crystal  symmetry  theory  average interband ε₂ between 800 and 2500 nm
Y₆P₂Te₃S  C2/m  r2SCAN+rVV10  12
IrSi₂  Cmce  r2SCAN  18
Ba₂MgIn₃  Cm  r2SCAN  22
ZrIr2Pd  P4/mmm  r2SCAN  35
ZrReSi  P-62m  r2SCAN  14
V₃Sn  Cmcm  r2SCAN  38
Ba2NiSn3  Fmmm  r2SCAN  20
La₂MgPt₃Si₄  P-4m2  r2SCAN  22
Y₂Al₂GeSi  Amm2  r2SCAN  24
Sc₃TaCo₄  Pmmm  r2SCAN  19
BaIr₂Si₂  I4/mmm  r2SCAN  17
Ba2Pd6GeSb  C2/m  r2SCAN  22
NdIrSi₃  I4mm  r2SCAN  27
PdPt₃Cu₂  P-3m1  r2SCAN  50
CuAg₂Au₂Zn  Pmc2₁  r2SCAN  55
Ta2V3Ru  R-3m  r2SCAN  37
Ca₄Sn₂N  I4₁/amd  r2SCAN  12
ErNiIn  P-62m  r2SCAN  28
Y₂ZrRu₃  Cmmm  r2SCAN  14
Y6Rh2AuTe3  C2/m  r2SCAN+rVV10  19
SmRu2Ge2  I4/mmm  r2SCAN  20
ScHf4Ru5  P4/mmm  r2SCAN  17
ScNb₅C₆  C2/m  r2SCAN  27
SrYGe3  Cmcm  r2SCAN  25
TiAuGa₂  P4/mmm  r2SCAN  24
ZrPd₂Zn  Pmmn  r2SCAN  27
Ti2AuC  Cmcm  r2SCAN  35
Mg₂FeCo₃  R-3m  r2SCAN  39
Ni₂GeSi  Pmn2₁  r2SCAN  17
Y2InC  P63/mmc  r2SCAN  19
LaFe2Ga2C  P4/mmm  r2SCAN  32
Zr3Co2AuAl3  P-62m  r2SCAN  30